Calculated properties

| Formula | Space group | System | Theory | Result |
|---|---|---|---|---|
| AgPbAs | P4_2/mmc, No. 131 | - | DFT (LDA) | density of states within about 0.2 eV of the Fermi level 0.255 states/eV per atom |
| Ag5AuSn2 | Amm2, No. 38 | - | DFT-PBEsol | density of states within about 0.2 eV of the Fermi level 0.269 states/eV per atom |
| RhNiAl2 | P4/mmm | at 6 GPa | DFT (r2SCAN) | volume 12 Å³ per atom |
| TaVS5 | I4mm, No. 107 | - | DFT (r2SCAN) | density 2.958 g/cm³; mean distance to the nearest neighbour 2.227 Å; lattice constant a 6.297 Å; lattice constant c 11.11 Å; mean distance from the V site to its 5 nearest neighbours 2.231 Å |